silicon (Si), Ta$_{\mathrm{Si}}$ center, charge -1, spin 1, about Td symmetry, nucleus: Si with 4 Si at 2.36 Å, 6.67 Å from the atom with the most spin, mean of 12 alike by HSE06 (remark: the isotropic part lacks core polarization) -> isotropic hyperfine interaction with the ²⁹Si nucleus -1.27 MHz, anisotropic ²⁹Si hyperfine constant b (A∥ = a + 2b) -0.05 MHz